r2SCAN+SOC run on AgInSn3 (C2/m), (001) surface, 11.6 Å film (remark: doubtful: it includes the strain energy of another functional's geometry) finished: surface energy = 0.40 J/m2